Computed values

* one Sn atom on substrate-free monolayer 1H-MoTe2 with one vacant Mo site, at the site where it adsorbs: r²SCAN+rVV10 Bader charge on the Sn atom 0.56 e, site-projected moment of Sn (Hirshfeld scheme) 0.00 μB, total spin moment of the cell 0.0 μB, shortest Sn–Te distance d_min 2.82 Å
* Sn atom dissolved interstitially in amorphous Ta2O5, q = +3, average of the lowest-energy sites of the cells: r²SCAN (remark: a learned potential made the glass) Bader charge on the Sn atom 2.04 e, total spin moment of the cell 1 μB
* hydroxylated rutile SnO2(110) with 4.7 terminal and 4.7 bridging OH per nm², surface Sn atom (bonded to 5 O, and to O of the adsorbate; 1.9 Å below the adsorbate-free surface's top heavy atom) beside the adsorbed product of the step OH* + HCOOH → O2CH* + H2O, at a coverage of 0.78/nm²: r²SCAN on r²SCAN+rVV10 geometries (remark: the product may have lower forms) ground-state q_Bader(Sn) 2.58 e, Bader charge of Sn with the core hole (hole charge included) 2.90 e
* TaC [Fm-3m], Sn on C's site: r²SCAN Bader charge on Sn -0.71 e, magnetic moment on the Sn atom 0 μB, relaxation volume 19.7 Å3, closest Sn-Ta contact 2.52 Å, closest Sn-C contact 3.17 Å
* an extra Sn atom in amorphous Cu50Zr50, relaxed from the largest voids, mean over sites: r²SCAN (remark: a learned potential made the glass) net Bader charge on Sn in the relaxed resting position -1.06 e, volume assigned to tin at rest by Bader partitioning of the charge density 25.7 Å3, magnetic moment of Sn at rest 0 μB, minimum interatomic distance to Sn at its resting site 2.64 Å
* monoclinic hafnium(IV) oxide, complex of S incorporated on the O sublattice and Sn incorporated on the Hf sublattice (SO–SnHf), charge +2, on the O site with 3 Hf at 2.04 to 2.14 Å, atom: Sn with 6 O at 2.03 to 2.22 Å, part of the defect: r²SCAN Sn Bader charge q (ground state) 2.51 e
* Sn atom dissolved interstitially in amorphous Zr41Si11N48, inserted into the largest voids, then relaxed, average over sites: r²SCAN (remark: a learned potential made the glass) net Bader charge on Sn in the relaxed resting position -0.46 e, volume assigned to tin at rest by Bader partitioning of the charge density 28.3 Å3, magnetic moment of Sn at rest 0 μB, minimum interatomic distance to Sn at its resting site 2.41 Å
* NbN (niobium(III) nitride) [P-6m2], Sn incorporated on the Nb sublattice (SnNb): r²SCAN Bader charge on Sn 1.18 e, magnetic moment on the Sn atom 0 μB, relaxation volume 4.4 Å3, closest Sn-N contact 2.36 Å, closest Sn-Nb contact 2.91 Å
* ZrB2 [P6/mmm], Sn on Zr's site: r²SCAN Bader charge on Sn 1.05 e, magnetic moment on the Sn atom 0 μB, relaxation volume 1.4 Å3, closest Sn-B contact 2.60 Å, closest Sn-Zr contact 3.14 Å
* Pd2Si [P-62m], Sn migration by the interstitial mechanism: r²SCAN Bader charge of Sn in the lowest-energy configuration 0.72 e, m_Sn, lowest-energy state 0 μB, ground-state relaxation volume 24.8 Å3, shortest Sn-Pd distance in the lowest-energy state 2.54 Å, shortest Sn-Si distance in the lowest-energy state 2.92 Å
* Ti2AlC [P63/mmc], Sn incorporated on the Al sublattice (SnAl): r²SCAN Bader charge on Sn -1.27 e, magnetic moment on the Sn atom 0 μB, relaxation volume 3.7 Å3, closest Sn-Ti contact 2.90 Å, closest Sn-Al contact 3.14 Å
* an extra Sn atom in amorphous Ta40W35Si25, relaxed from the largest voids, mean over sites: r²SCAN (remark: a learned potential made the glass) net Bader charge on Sn in the relaxed resting position -0.39 e, volume assigned to tin at rest by Bader partitioning of the charge density 19.6 Å3, magnetic moment of Sn at rest 0 μB, minimum interatomic distance to Sn at its resting site 2.60 Å
* low-cristobalite SiO2 (101) facet terminated by single silanols at 4.9/nm², Sn atom (in C5H15N2O3Sn; bonded to O and 2 N, and to O of the surface) of the adsorbed product of the step O-SnMe(NMe2)2* + O3 → O-Sn(NMe2)2(OOOMe)* (earlier: SnMe(NMe2)3 binds at O-H and loses NMe2 as HNMe2), at a coverage of 0.61/nm²: r²SCAN on r²SCAN+rVV10 geometries (remark: the product may have lower forms) ground-state q_Bader(Sn) 2.23 e, Bader charge of Sn with the core hole (hole charge included) 2.45 e, increase in the adsorbate's Bader electron population with the core hole (an overestimate of the charge transfer) 0.19
* GaAs (gallium monoarsenide), complex of N incorporated on the As sublattice and Sn incorporated on the Ga sublattice (NAs–SnGa), charge -1, atom: Sn with 3 As at 2.70 to 2.71 Å and 1 N at 2.80 Å, part of the defect: r²SCAN Sn Bader charge q (ground state) 0.67 e
* MoP (molybdenum monophosphide) [P-6m2], Sn incorporated on the Mo sublattice (SnMo): r²SCAN Bader charge on Sn 0.95 e, magnetic moment on the Sn atom 0 μB, relaxation volume 11.1 Å3, closest Sn-P contact 2.61 Å, closest Sn-Mo contact 3.20 Å